DFT results

compound & space group & case & functional & remark & result \\
\hline
the reaction Al(CH3)3* + MoO2Cl2* → Al(CH3)3Cl* + MoO2Cl* on Mo(111) & - & - & harmonic transition-state theory on rev-vdW-DF2 & this method missed its lab check on barriers; only an estimate, as no saddle converged & 200 °C forward rate constant per site at unit coverages, log10(k/s⁻¹) -9.5; 300 °C forward rate constant per site at unit coverages, log10(k/s⁻¹) -5.6; 400 °C forward rate constant per site at unit coverages, log10(k/s⁻¹) -2.9; log10(k_rev/s⁻¹) at 300 °C, per site at unit coverages 1.8 \\
In-Ga-Zn oxide (amorphous, 1:2:1 metal atomic ratio) & - & Ga atom (bonded to 4 O; to 5 O without the defect; 2.27 Å from the defect) at an O vacancy (charge +2; the missing O was bonded to 2 Ga and 1 Zn; nearest metals Zn at 2.2 Å, Ga at 2.3 Å, Ga at 2.3 Å, Ga at 3.0 Å and Ga at 3.2 Å) & LAK on r²SCAN geometries & such values missed their lab check; a learned potential made the glass & C_Q (e²qQ/h) of ⁷¹Ga 21.2 MHz \\
the reaction CH2C(O)CHCHCHCH* → CH2C(O)CHCCHCH* + H* on Rh(111) & - & - & harmonic transition-state theory on RPBE//rev-vdW-DF2 & - & log10(k_1/s⁻¹), forward step, T = 200 °C 8.3; log10(k_1/s⁻¹), forward step, T = 300 °C 9.2; log10(k_1/s⁻¹), forward step, T = 400 °C 9.8; log10(k_rev/s⁻¹) at 300 °C, per site at unit coverages 8.1 \\
InAl7N8 & Cm & Gd on Al's site, an ordered alloy, on the 2a site with 4 N neighbours at a mean 1.91 Å, with the pure elements as reservoirs & r²SCAN with HSE06 band edges & not converged with the cell's size; the guest's 4f shell is frozen; not checked against measurements & formation energy with the Fermi level at midgap 1.29 eV; stable charge state q at midgap E_F 0.00 e \\
the aqueous equilibrium [YF(H2O)7]²⁺ + F⁻ ⇌ [YF2(H2O)6]⁺ + H2O & - & - & r²SCAN-D4/SMD//B3LYP-D4 with 12 explicit outer waters & the same calculation in ωB97M-V/SMD missed its lab check; the method's mean absolute error on like measurements is 1.9 log units & log K for binding at 25 °C 2.7 \\
SiHCl3 adsorbed on α-cristobalite SiO2(101) with 4.9 × 10¹⁴ single silanols per cm² & - & associative (non-dissociative) adsorption at 0.61 nm⁻² & r²SCAN+rVV10 & - & E_def,surf 0.04 eV; deformation energy of the adsorbate 0.01 eV; interaction energy of the deformed adsorbate and surface -0.47 eV; E_c^nl contribution to E_ads -0.25 eV; zero-point energy change upon adsorption (ΔZPE) 0.02 eV; highest normal-mode wavenumber of the adsorbate in the harmonic approximation 2352 cm^-1 \\
amorphous Si40C44H60 (SiC:H, [H] = 42 at.%) & - & reaction Si-H + HCl → Si-Cl + H2 of one molecule with one Si-H bond, one representative scissile bond of 1.51 Å, first coordination shells: 1 H and 3 C around the attacked Si, 1 Si around the leaving H & r²SCAN+rVV10 & this method missed its lab check on reaction energies; the glass is a bond-switching model & Gibbs free energy of reaction at 25 °C with the byproduct released to the gas phase and each gas at 1 bar -0.18 eV; Gibbs free energy of reaction at 400 °C with the byproduct released to the gas phase and each gas at 1 bar -0.07 eV; Gibbs free energy of reaction at 900 °C with the byproduct released to the gas phase and each gas at 1 bar 0.04 eV \\
MgO & - & tin incorporated on the magnesium sublattice (Sn(Mg)), charge +2, atom: O with 1 Sn at 2.07 Å and 5 Mg at 2.16 to 2.19 Å, 2.1 Å from the defect & r²SCAN & - & ground-state partial charge on oxygen from Bader analysis -1.55 e; Δq_Bader(O) relative to the pristine bulk 0.12 e \\
low-density a-InGaZnO4 (ρ = 5.24 g/cm³) & - & Zn atom (bonded to 4 O at 1.88 to 2.13 Å), quenched sample no. 3, free of defects & r²SCAN with semicore states & such values missed their lab check; a learned potential made the glass & ⁶⁷Zn quadrupolar coupling constant C_Q -25.4 MHz \\
MoSi2(10-11) surface reaction SiH2F* → SiH2* + F* (hexagonal crystal structure, Si-terminated slab) & - & - & RPBE//rev-vdW-DF2 & the surface itself rearranges; a pose with a barely broken bond is lower; further bonds break past the saddle & E_a from the adsorbed reactant 0.09 eV \\
bare TiC(100) & - & HfCl4 adsorbed on a full inhibitor layer of butanethiol (bound by BuSH → C4H9S* + H*; 2.5 per nm²), 1.21 nm² cell, gas at 10 Pa & transition-state theory on r²SCAN+rVV10 & not checked against measurements; with estimated vibrations & lg θ_eq for molecular adsorption at 250 °C, with no reactions considered 0.0 \\
SiBr4 on NH-terminated TiN(111), with 1 ML NH in the next-layer N sites & - & associative (non-dissociative) adsorption at 1.08 nm⁻² & r²SCAN+rVV10 & an idealized termination & adsorbate net charge from Bader analysis -0.08 e; work function shift upon adsorption 0.40 eV \\
In-Ga-Zn oxide (amorphous, 1:1:2 metal atomic ratio) & - & H atom (neighbours Zn at 1.68 Å (which has 3 O), In at 1.97 Å (4 O); nearest O at 2.50 and 2.56 Å) at interstitial H (charge -1; as H on metal; nearest metals Zn at 1.7 Å, In at 2.0 Å, Zn at 2.5 Å, Ga at 3.1 Å and Zn at 3.1 Å) & r²SCAN & such values missed their lab check, which had only other elements; a learned potential made the glass; usually not the lowest form at this charge; the sign means little, as η is near 1 & electric quadrupole coupling constant C_Q of the ²H nucleus 0.038 MHz; η (EFG) 0.94 \\
alpha-Al2O3 & R-3c & nitrogen incorporated on the oxygen sublattice (N(O)), charge 0, spin 1/2, about C2 symmetry, nucleus: O with 4 Al at 1.86 to 2.02 Å, 2.69 Å from the atom with the most spin, mean of 2 alike & HSE06 & - & oxygen-17 hyperfine interaction tensor eigenvalue closest to zero -7.80 MHz; intermediate-magnitude principal value of the ¹⁷O hyperfine tensor -7.81 MHz; principal component of A(¹⁷O) with the largest absolute value -27.8 MHz; core contribution to the ¹⁷O Fermi contact term 5.12 MHz \\
In-Ga-Zn oxide (amorphous, 5:1:6 metal atomic ratio) & - & O atom (neighbours Zn at 1.93 Å (which has 5 O), In at 2.16 Å (6 O), In at 2.22 Å (6 O), In at 2.41 Å (6 O)), quenched, defect-free, sample ID 4, 1 eV broadening applied, energy calibrant: measured ZnO peak & LAK with a full core hole on r²SCAN geometries & not checked against measurements; a learned potential made the glass & O K-edge XAS peak cross-section (1st of 2 peaks) 1.12 Mb; maximum cross-section σ_max of O K-edge absorption peak 2 of 2 0.84 Mb \\
single-layer α-In2Se3 & - & at +2% biaxial strain, uniform polarization reversal at fixed lattice, starting with the fourfold metal below and sixfold above, s is the path length over all atoms & r²SCAN+rVV10 & not checked against measurements & height of the middle anion above the metals' mean at s = 0.27 Å 0.42 Å; height of the middle anion above the metals' mean at s = 0.55 Å 0.40 Å; height of the middle anion above the metals' mean at s = 0.83 Å 0.37 Å; height of the middle anion above the metals' mean at s = 1.12 Å 0.33 Å; height of the middle anion above the metals' mean at s = 1.4 Å 0.27 Å; height of the middle anion above the metals' mean at s = 1.69 Å 0.21 Å \\
H-terminated Si(100)-(2×1), one H per surface dimer atom & - & reaction Si-H* + MoO2Cl2 → Si-Cl* + MoHO2Cl at a full inhibitor layer of butylphosphonic acid (bound by BuPO3H2 + H* → PC4H10O3* + H2; 5.1 per nm²), 1.18 nm² periodic slab model & optB88-vdW//r²SCAN+rVV10 & not checked against measurements & E(separated products) − E(separated reactants) 1.27 eV \\
bare W(110) facet & - & reaction WCl4* → WCl3* + Cl* (further dissociation; following WCl5 → WCl4* + Cl*; the grafted W is bonded to four W of the surface), 1.13 nm² simulation cell & r²SCAN+rVV10 & - & d(W–Cl) at the TS (bond cleaved) 2.79 Å; lower bound on the TS imaginary frequency 56 cm^-1 \\
CuAu-ordered Ga0.5Al0.5As & P-4m2 & tantalum interstitial (Ta(i)), alloy with ordered site occupancies & r²SCAN & the spin is unsure; a lower state may be missing & on-site magnetic moment of Ta in the 0 charge state, integrated over the PAW sphere 0.55 μB \\
wurtzite AlN with Be on 18.8% of the cation sites and compensating vacancies on 6.25% of the N sites & - & stress-free, one quasi-random Al39Be9N45 cell & r²SCAN & - & c-axis longitudinal speed of sound under open-circuit conditions 10.74 km s⁻¹ \\
gaseous COS & - & name: carbonyl sulfide & ωB97X-D3(BJ) & - & harmonic frequency ω_1 (of 4 modes, lowest first) 544 cm^-1; harmonic frequency ω_2 (of 4 modes, lowest first) 545 cm^-1; harmonic frequency ω_3 (of 4 modes, lowest first) 899 cm^-1; harmonic frequency ω_4 (of 4 modes, lowest first) 2155 cm^-1 \\
Zn (single atom) / free-standing pristine 1L 1H-TaS2 & - & at the saddle point for penetration through the sheet & rev-vdW-DF2 & - & d_⊥ from the sheet mid-plane 0.33 Å; Bader partial charge of zinc 0.58 e; Hirshfeld spin population of Zn, N↑ − N↓ 0.00 μB; total spin moment of the cell 0 μB; r_min(Zn–S) 2.22 Å; r_min(Zn–Ta) 2.62 Å \\
amorphous Si3N4 with 4.3 NH2 and 4.3 NH per nm² & - & PH3 adsorbed, 1.16 nm² cell & r²SCAN+rVV10 & one patch of a glass that a learned potential made; the slab has a lower form & change in the cell's dipole moment on adsorption (positive if its positive end points outward) -0.08 e Å; shift in the adsorption energy due to zero-point vibrations 0.05 eV; molar entropy of adsorption (harmonic) at 250 °C and 1 bar -125 J/(mol K) \\
hydrogenated silicon nitride glass (SiN:H, H atomic fraction 20%) represented by Si44N62H26 & - & reaction Si-N + H2S → Si-SH + H-N of one molecule with one Si-N bond, at one 1.79 Å bond picked for a low transition state, for a low product and as typical, with the attacked Si bonded to 1 H and 3 N, and the leaving N to 1 H and 2 Si at angles of 109° and 136° to the bond & r²SCAN on r²SCAN+rVV10 geometries & barely checked against measurements; the glass is a bond-switching model; probably about 0.2 eV too low, to judge by coupled cluster on molecules & reaction barrier measured from the molecule's most stable state beside the bond 0.18 eV \\